Calculated properties

[PBEsol] GeSiO4 (No. 65), uniaxial strain ∥ [001]: -1%: maximum distance from O to its first-shell neighbors = 1.934 angstrom, average Poisson strain = 0.329 %